Calculated properties

Crystal & Space group & experiment & Theory & Remark & Magnetization M [μB per atom] \\
\hline
NaCaTa$_2$O$_6$ & Cmmm, No. 65 & - & r2SCAN meta-GGA & - & 0.00 \\
U$_3$Sb$_4$ & I$\bar{4}$3d, No. 220 & saturation moment per atom = 0.669 μB (Th3P4 type) & r2SCAN+rVV10 & - & 0.34 \\
Zr$_8$C$_4$N$_3$ & C2/m, No. 12 & - & r2SCAN meta-GGA & - & 0.00 \\
CuHgF4 & I4/mcm & - & r2SCAN meta-GGA & - & 0.00 \\
LiAlGeS$_4$ & I$\bar{4}$, No. 82 & - & r2SCAN+rVV10 & - & 0.00 \\
Sr$_3$SiO$_5$ & P4/ncc, No. 130 & - & r2SCAN meta-GGA & - & 0.00 \\
KPrMo$_2$O$_8$ & C2/c, No. 15 & - & HSEsol & 4f moments left out & 0.00 \\
Tl$_2$Se$_2$S & Cmc2$_1$, No. 36 & - & r2SCAN+rVV10 & - & 0.00 \\
CsLa3O5 & Pnma & - & HSE06 hybrid DFT & - & 0.00 \\
ordered Cd$_{0.5}$Zn$_{0.5}$S & P$\bar{4}$m2, No. 115 & - & r2SCAN meta-GGA & - & 0.00 \\
CdAlSbTe & R3m, No. 160 & - & HSEsol & - & 0.00 \\
NaGe$_2$N$_3$ & Cmc2$_1$, No. 36 & - & r2SCAN meta-GGA & - & 0.00 \\
MgIn$_2$Se$_4$ & R$\bar{3}$m, No. 166 & - & r2SCAN+rVV10 & - & 0.00 \\
Te$_2$O$_5$ & P2$_1$, No. 4 & - & HSE06+D3 & - & 0.00 \\
hemimorphite (Zn$_4$Si$_2$O$_7$(OH)$_2$·H$_2$O) & - & - & r2SCAN+rVV10 & - & 0.00 \\
B2 FeRh & - & saturation moment per atom = 1.85 μB (CsCl-type, polycrystal, 52.0 at.% Rh; high-temperature ferromagnetic phase, extrapolated to 0 K, magnetization) & r2SCAN meta-GGA & - & 2.20 \\
Ag8Zn3Sc4VF28 & P-1 & - & r2SCANh & the magnetic order is undecided & 0.07 \\
antiperovskite La$_3$AlN & - & - & DFT (PBEsol) & - & 0.00 \\
Ag$_{12}$Zn$_{11}$In$_{12}$OsSe$_{36}$ & Cm, No. 8 & - & r2SCAN+rVV10 & the magnetic order is undecided & 0.00 \\
samarium platinum boride (SmPt3B) & P4mm, No. 99 & - & r2SCAN meta-GGA & 4f moments left out & 0.00 \\
G-phase Hf$_6$Co$_{16}$Ge$_7$ & - & - & r2SCAN meta-GGA & - & 0.00 \\
ZnGaAsS & R3m, No. 160 & - & r2SCAN meta-GGA & - & 0.00 \\
Bi$_{24}$OsTe$_{23}$Se$_{24}$ & Cm, No. 8 & - & r2SCAN+rVV10 & the magnetic order is undecided & 0.01 \\
Sc$_3$Rh$_2$Ga$_9$ & Immm, No. 71 & - & r2SCAN meta-GGA & - & 0.00 \\
Ca$_{16}$LaMo$_{15}$O$_{48}$ & P1, No. 1 & - & r2SCAN+U & - & 0.06 \\
Ba$_2$La$_2$Co$_4$O$_{11}$ & Pmmm, No. 47 & - & HSE06 hybrid DFT & - & 0.00 \\
Zr$_2$AuIn & P4/mmm, No. 123 & - & r2SCAN meta-GGA & - & 0.00 \\
Ag$_8$Zn$_{16}$B$_8$O$_{31}$Se & Cm, No. 8 & - & r2SCANh & - & 0.00 \\
Nb$_2$IrS$_7$ & C2/m, No. 12 & - & r2SCAN+D4 & - & 0.00 \\
praseodymium silver telluride (PrAg3Te3) & R-3, No. 148 & - & r2SCAN meta-GGA & 4f moments left out & 0.00 \\
TiW$_{15}$Rh$_{48}$ & Fmm2, No. 42 & - & r2SCAN meta-GGA & - & 0.00 \\
Heusler Ni$_2$VAl & - & - & r2SCAN meta-GGA & - & 0.00 \\